{"compound": "tetragonal silver cadmium indium selenide (AgCd2InSe4)", "space_group": "I-42m", "method": "r2SCAN", "net spin moment [μB per atom]": 0.0}
{"compound": "ZrNi4Pd", "space_group": "F-43m", "system": "(331) surface", "method": "r2SCAN", "E_surf [J/m2]": 2.4}
{"compound": "SrCu4As2", "space_group": "R-3m", "system": "(10-11) surface", "method": "r2SCAN", "E_surf [J/m2]": 0.8}
{"compound": "tetragonal intermetallic Fe4Pt5", "space_group": "I4/mmm", "system": "(211) surface plane", "method": "r2SCAN", "electron work function [eV]": 4.7}
{"compound": "half-Heusler LuNiSb", "method": "r2SCAN", "net spin moment [μB per atom]": 0.0}
{"compound": "triclinic SrSnGeO5", "space_group": "P-1", "method": "r2SCAN", "net spin moment [μB per atom]": 0.0}
{"compound": "tetragonal Sr2ZnMoO6", "system": "(100) surface plane", "method": "r2SCAN", "E_vac − E_VBM [eV]": 5.9}
{"compound": "double perovskite Sr2AlTaO6", "method": "r2SCAN", "self-trapped electron level depth [eV]": 1.37, "energy gain on self-trapping of an excess electron [eV]": 0.38, "Ta-centered electron polaron level depth [eV]": 1.37}
{"compound": "Bi2InS4", "space_group": "R-3m", "method": "r2SCAN+rVV10", "computed bandgap energy [eV]": 0.0}
{"compound": "rhombohedral ordered ZnTe0.5Se0.5", "space_group": "R3m", "system": "copper at an interstitial site (Cu_i)", "method": "r2SCAN+rVV10", "remark": "may include the filling of a band", "binding energy of a single interstitial Cu atom [eV]": -2.31}
{"compound": "orthorhombic Li2CdGeS4", "space_group": "Pmn2_1", "system": "(110) surface plane", "method": "r2SCAN", "E_surf [J/m2]": 0.3}
{"compound": "D022 TaAl3", "method": "r2SCAN", "calculated density [g/cm^3]": 6.95, "energy relative to competing phases [meV per atom]": -119, "E_coh [eV per atom]": 5.05, "total DOS at the Fermi energy [per eV per atom]": 0.16, "experiment": "density = 7.02 g/cm³ (298 K), cohesive energy = 4.79 eV per atom (DO22, derived from heat of formation)"}
{"compound": "BaPd6Ga4", "space_group": "P-6m2", "method": "r2SCAN", "G-modulus [GPa]": 39, "Young's modulus E [GPa]": 106}
{"compound": "YAG (Y3Al5O12)", "system": "neutral vacant oxygen site (VO), O-rich conditions", "method": "r2SCAN", "ΔE_f [eV]": 7.0}
{"compound": "tetragonal intermetallic ZrCoGa5", "space_group": "P4/mmm", "system": "(113) surface plane, non-spin-polarized", "method": "r2SCAN+rVV10", "E_surf [J/m2]": 1.4}
{"compound": "rhombohedral cobalt aluminum oxide (Co8Al16O)", "space_group": "R-3m", "system": "non-spin-polarized", "method": "r2SCAN", "formation energy per atom [eV per atom]": -0.5}